DFT results

Compound	System	Method	Remark	Trap energy E_T − E_V for the -1/-2 transition, with E_V of 4H-SiC [eV]
O vacancy with added NH near the interface of SiO2 on the polar faces of 4H-SiC	a-SiO2, 0.7 Å from interface 2 with the C-terminated (000-1) face of 4H-SiC	TASK	one site in one model; a metastable level in HSE06; its rebonding leaves an atom further out short of a bond; the same calculation in HSE06 missed its lab check	2.65